First-principles data

Formula  Space group  System  Functional  Remark  Substitution energy [eV]
zinc-blende InAs  F-43m  Pt substituting for In, 1 in 16  HSE06 hybrid DFT  doubtful: it includes the strain energy of another functional's geometry  2.0